Simulation summary

Formula	Space group	Case	Theory	Remark	Result
Co2Pd2Fe3	I4mm	-	HSE06	-	net magnetic moment 1.99 μB/atom
CaZnGe2O6	R-3	-	MACE-MPA-0 (machine-learned potential)	-	shear modulus (Hill average) 51.23 GPa; Young's modulus (Hill average) 132.2 GPa; elastic constant C11 252.3 GPa; elastic constant C12 101.3 GPa; elastic constant C13 27.58 GPa; elastic constant C33 171.0 GPa
V5ZnC2	Immm	-	r2SCAN	-	density of states within about 0.2 eV of the Fermi level 0.466 states/eV per atom
SrPb3V2O8	Amm2	constrained to the Ba3SrV2O8 lattice	HSE06	-	largest spin moment on one atom 0.983 μB
In5GaSb5As	P3m1	-	PET-OMAD-S (machine-learned potential)	without LO-TO splitting	highest zone-center phonon frequency 206 cm-1
Mg2AlSbN4	Pmn21	-1.5% uniaxial strain parallel to [001]	PBEsol	-	volume 12.5 Å³/atom
CsAuSe2	P4/mbm	under 0.5 GPa	HSE12	-	calculated band gap 2.08 eV
RbTmSe2	R-3m	-	PBEsol	-	density of states within about 0.2 eV of the Fermi level 2.251 states/eV per atom; mean Fermi velocity 0.549 10⁵ m/s; spin polarisation near the Fermi level -90.36 %; largest spin moment on one atom 1.587 μB
Y2Cu4Bi5	I4/mmm	-	r2SCAN	-	formation energy -0.24 eV/atom
Cr2GaC MAX phase	P63/mmc	-	BLYP	-	density of states within about 0.2 eV of the Fermi level 0.993 states/eV per atom
Ni3Li	I4/mmm	-	PBEsol	-	net magnetic moment 0.35 μB/atom
InB2As3	P63/m	-	rVV10	-	formation energy 0.45 eV/atom